First-principles data

Task: estimate the r2SCAN+D3(BJ)-ATM result for La2NTe in Cccm.
Answer: electronic DOS in a window of about ±0.4 eV centered on the Fermi energy 0.511 states/eV per atom

Q: What does mBEEF give for a V_Tl (q = 0) center in rhombohedral CsO₂Tl in R3̄m (pure-element reservoirs, 28-atom supercell) (remark: doubtful: it includes the strain energy of another functional's geometry)?
A: The ΔEf is 5.45 eV.

Task: estimate the GGA-PBEsol result for a Bi_Cu center (4-fold site) in monoclinic Cu₂O₅S in C2/m (with 12.5% bismuth) (remark: doubtful: the moment doesn't fit the electron count, so bands are partly filled on this k-mesh).
Answer: electronic DOS in a window of about ±0.4 eV centered on the Fermi energy 0.332 states/eV per atom, spin polarisation near the Fermi level -6.47 %, M_tot per cell 5.081 μB and max. atomic spin moment ms 0.535 μB

Q: What does GGA-PBEsol give for trigonal La₃N₂S in P3̄m1?
A: The electronic DOS in a window of about ±0.2 eV centered on the Fermi energy is 0.239 states/eV per atom, the VRH shear modulus G is 57.96 GPa, the isotropic Young's modulus in the Voigt–Reuss–Hill (VRH) scheme is 148.7 GPa, the elastic stiffness c11 is 183.4 GPa, the elastic stiffness c12 is 76.01 GPa and the elastic stiffness c13 is 80.83 GPa.

Q: What does HISS give for the (100) surface of Au4Cu4In in I4/m (8.0 Å film) (remark: doubtful: it includes the strain energy of another functional's geometry)?
A: The surface energy γ is 0.95 J m-2.

Q: What does SevenNet-l3i5+D3(BJ) (machine-learned potential) give for a F_N center in cubic indium(III) nitride (substituted fraction x = 1/16)?
A: The substitutional energy is -2.36 eV.

Q: What does r²SCAN give for the (110) face of cubic AlFeMnV in F4̄3m (d_slab = 8.0 Å) (remark: doubtful)?
A: The electronic DOS in a window of about ±0.2 eV centered on the Fermi energy is 0.708 states/eV per atom, the spin polarisation near the Fermi level is -27.32 % and the max. atomic spin moment ms is 3.570 μB.

Q: What does HSE give for the (001) face of orthorhombic ordered Sn₀.₇₅Ge₀.₂₅O₂ in Immm (d_slab = 10.0 Å)?
A: The average nearest-neighbor distance is 1.956 angstrom, the film thickness measured between the outermost atomic centers is 9.125 angstrom and the closest atom–atom distance is 1.791 angstrom.

Task: estimate the PET-MAD-S 1.6 (machine-learned potential) result for a Te_Se (q = 0) center in orthorhombic ordered Mg₀.₅Hg₀.₅Se₀.₅Te₀.₅ in Pmm2 (pure-element reservoirs, 32-atom supercell).
Answer: ΔEf 0.40 eV

Task: estimate the r²SCAN result for Na2MoF6 in P-31m.
Answer: unit-cell edge length a 5.406 angstrom and unit-cell parameter c 4.768 angstrom

Task: estimate the r²SCAN result for a Pt_Cu center in tetragonal CuGeZr in P4/nmm (substituted fraction x = 1/8).
Answer: electronic DOS in a window of about ±0.4 eV centered on the Fermi energy 0.378 states/eV per atom

Task: estimate the HSE result for P substituting for S (site 3 of 3) in a sheet of Pt2S3Se (1 in 18) (remark: doubtful).
Answer: work function 6.13 eV

Q: What does LDA give for the (010) surface of Pb6Se5Te in C2/m (13.1 Å film)?
A: The computed min. direct gap is 0.945 eV.

Q: What does r²SCAN give for the (101̄0) face of hexagonal Cu₃MgZn₂ in P6₃/mmc (d_slab = 7.2 Å)?
A: The average nearest-neighbor distance is 2.473 angstrom, the film thickness measured between the outermost atomic centers is 5.798 angstrom and the closest atom–atom distance is 2.406 angstrom.

Task: estimate the r²SCAN result for orthorhombic PdTa₃ in Cmmm.
Answer: enthalpy of formation -0.15 eV/atom

Q: What does r²SCAN give for a Teᵢ (q = 0) center in monoclinic Cd₂K₂STe₂ in C2/m (pure-element reservoirs, 28-atom supercell)?
A: The ΔEf is 0.99 eV.

Q: What does HSE give for monoclinic AsCa₂NZn in P2₁/m?
A: The closest atom–atom distance is 1.917 angstrom.

Q: What does WC give for the (110) surface of Au8Ag in I4/mmm (18.3 Å film) (remark: doubtful: it includes the strain energy of another functional's geometry)?
A: The surface energy γ is 1.14 J m-2.

Task: estimate the LDA result for a Na_Nb center in C15 Cr₂Nb (substituted fraction x = 1/8).
Answer: electronic DOS in a window of about ±0.4 eV centered on the Fermi energy 0.928 states/eV per atom

Q: What does SevenNet-0 (machine-learned potential) give for orthorhombic BPtV in Cmcm?
A: The incompressibility is 287 GPa.

Task: estimate the GGA-PBEsol result for MgCd2Se3 in Imm2.
Answer: volume 27.5 Å^3/atom

Q: What does r²SCAN give for tetragonal ordered Hf₀.₅Ti₀.₅VGe in I4mm?
A: The unit-cell edge length a is 3.654 angstrom and the unit-cell parameter c is 14.16 angstrom.

Task: estimate the GGA-PBEsol result for a neutral O vacancy (next to 2 Fe) in Ba3HfFe2O9 in P-3m1 (30-atom cell) (remark: doubtful: the moment doesn't fit the electron count, so bands are partly filled on this k-mesh).
Answer: M_tot per cell 15.82 μB and max. atomic spin moment ms 3.294 μB

Task: estimate the r²SCAN result for orthorhombic ordered TiAuAl₀.₇₅In₀.₂₅ in Imm2.
Answer: Debye characteristic temperature from elastic data 316.8 K

Task: estimate the GGA-PBEsol result for the (001) face of orthorhombic Mg₂GeO₄ (magnesium orthogermanate) in Fddd (d_slab = 5.4 Å).
Answer: valence band maximum below the vacuum level 6.64 eV

Q: What does GGA-PBEsol give for a Ga_P (q = 0) center (site 3 of 8) in trigonal ordered Ga₀.₇₅Al₀.₂₅P in P3m1 (48-atom supercell) (remark: doubtful)?
A: The M_tot per cell is 0.108 μB and the max. atomic spin moment ms is 0.012 μB.

Q: What does PET-OMat-S (machine-learned potential) give for tetragonal SnTaTi₂ in P4/mmm?
A: The wavenumber of the lowest-lying optical phonon at the Brillouin zone centre (negative if imaginary) is 121.5 cm^-1.

Task: estimate the r2SCAN+D3(BJ)+SOC result for L12 Pt3Ag in Pm-3m.
Answer: electronic DOS in a window of about ±0.4 eV centered on the Fermi energy 0.853 states/eV per atom

Task: estimate the TASK result for a B_Co (q = 0) center in tetragonal B₄Co₄MgSc in P4/mmm (40-atom supercell).
Answer: electronic DOS in a window of about ±0.4 eV centered on the Fermi energy 0.411 states/eV per atom

Task: estimate the GGA-PBEsol result for tetragonal CrN₄Ta₄W₃ in I4mm.
Answer: computed band gap Eg 0.00 eV

Q: What does LDA give for tetragonal BiIn₂Sb in P4mm (remark: doubtful: it includes the strain energy of another functional's geometry)?
A: The ΔE_mix vs. P4/nmm InBi and P4/nmm InSb is 1.383 meV/atom.

Task: estimate the GGA-PBEsol result for cubic Cm₃CdO₄ in Pm3̄m (remark: not the ground state).
Answer: density ρ 12.84 g cm⁻³, average nearest-neighbor distance 2.457 angstrom, unit-cell edge length a 4.915 angstrom, mean Cm bond length over the 6 nearest neighbours 2.457 angstrom and mean separation ⟨d⟩ between cadmium and its 6 closest neighbors 2.457 angstrom